When SiI2OCH3(ads) → SiIOCH3(ads) + I(ads) on Si-terminated TaSi2(10-12) is calculated with harmonic transition-state theory on rev-vdW-DF2 (remark: this method missed its lab check on barriers; a pose with a barely broken bond is lower; the surface itself rearranges), the log10 of the site-normalized backward rate constant in s⁻¹ at unit coverages, 300 °C is 6.7.